Crystal & System & Method & Remark & Formation energy of the Si self-interstitial atom (SIA) [eV] \\
\hline
Si self-diffusion in bulk diamond-cubic Si & in the 0 charge state & DFT-PBEsol & not checked against measurements & 3.26 \\